Calculated properties

Task: estimate the RPBE result for a single Bi adatom at an A step (with a square microfacet) of Re(0001) (remark: the same calculation in r2SCAN+rVV10 missed its lab check on metal adatoms).
Answer: adsorption energy at the step's foot, from the free atom (negative if bound) -4.217 eV

Task: estimate the r²SCAN+rVV10 result for a single Ti adatom at a type-A step edge (square microfacet) of Mg(0001) (remark: this method missed its lab check on metal adatoms; the adatom is metastable, as it's lower once it enters or rearranges the surface).
Answer: adsorption energy at the step's foot, from the free atom (negative if bound) -2.908 eV

Q: What does RPBE give for a single Pd adatom at a close-packed step of Au(100) (remark: the same calculation in r2SCAN+rVV10 missed its lab check on metal adatoms)?
A: The adsorption energy at the step's foot, from the free atom (negative if bound) is -2.739 eV.

Task: estimate the r²SCAN+rVV10 result for a single Au adatom at a close-packed step of Ta(110) (remark: this method missed its lab check on metal adatoms; the slab's magnetism may be an artefact).
Answer: adsorption energy at the step's foot, from the free atom (negative if bound) -5.059 eV

Q: What does GGA-PBEsol give for an individual Ni adatom at the Os(0001) B-step with triangular microfacets (remark: the same calculation in r2SCAN+rVV10 missed its lab check on metal adatoms)?
A: The adsorption energy at the step's foot, from the free atom (negative if bound) is -5.525 eV.

Q: What does RPBE give for a single Mg adatom at a close-packed step of Al(100) (remark: the same calculation in r2SCAN+rVV10 missed its lab check on metal adatoms)?
A: The adsorption energy at the step's foot, from the free atom (negative if bound) is -1.258 eV.

Task: estimate the RPBE result for an individual Mo adatom at the Ti(0001) B-step with triangular microfacets (remark: the same calculation in r2SCAN+rVV10 missed its lab check on metal adatoms; the adatom is metastable, as it's lower once it enters or rearranges the surface).
Answer: adsorption energy at the step's foot, from the free atom (negative if bound) -5.137 eV